trigonal ZrSiCSn (#156) was studied in RPA@r2SCAN, where its enthalpy of formation equals 0.44 eV per atom.

Within SCAN, cubic AuNaK₂F₆ (#225) (remark: doubtful: it includes the strain energy of another functional's geometry) is found to have an enthalpy of formation of -2.23 eV per atom.

tetragonal TaHfLaO₆ (#102) was studied in PBEsol, where its enthalpy of formation equals -3.26 eV per atom.

cubic double perovskite TaBiBa₂O₆ was studied in optB88-vdW (remark: doubtful: it includes the strain energy of another functional's geometry), where its enthalpy of formation equals -2.85 eV per atom.

Within LAK, BaLa2O2 (I4/mmm) is found to have an enthalpy of formation of -2.53 eV per atom.

Within LDA, tetragonal TiTaSi (#139) (remark: doubtful: it includes the strain energy of another functional's geometry) is found to have an enthalpy of formation of -0.62 eV per atom.

Within MACE-MPA-0 (machine-learned potential), AgAlTe2 (R-3m) is found to have an enthalpy of formation of -0.25 eV per atom.

rhombohedral ordered Na₂S₀.₅Se₀.₅ (#166) was studied in PBEsol, where its enthalpy of formation equals -1.05 eV per atom.

Within PBEsol, La6N4SO (C2/m) is found to have an enthalpy of formation of -1.79 eV per atom.

Within r2SCAN+D3(BJ), SrSnP2O8 (C2/m) is found to have an enthalpy of formation of -2.61 eV per atom.

Within PET-OMAD-S (machine-learned potential), monoclinic Al₂Hf₄Si₃Ge (#8) is found to have an enthalpy of formation of -0.66 eV per atom.

Ta2PtPd (Cmmm) was studied in PBEsol, where its enthalpy of formation equals -0.50 eV per atom.

Within r2SCAN+D3(BJ), rhombohedral PbBaI (#166) is found to have an enthalpy of formation of -1.44 eV per atom.

TaPdTe3S (P3m1) was studied in rev-vdW-DF2, where its enthalpy of formation equals -0.26 eV per atom.

tetragonal AlTlBeSe₄ (#82) was studied in BEEF-vdW, where its enthalpy of formation equals -0.57 eV per atom.

tetragonal La₂NBi (#129) was studied in MACE-MPA-0 (machine-learned potential), where its enthalpy of formation equals -1.31 eV per atom.